Simulation summary

- rhombohedral Ni$_3$PtGa$_4$ (#146): DFT-r2SCAN Ni–Ga nearest-neighbor distance 2.40 Å, Pt–Ga nearest-neighbor distance 2.50 Å